According to r2SCAN, UCo2Si2 (I4/mmm) has a maximum local moment m_max of 2.07 Bohr magnetons, a μ_0M_s of 0.06 T and a magnitude of the spin polarisation of the Fermi-level density of states of 14 %.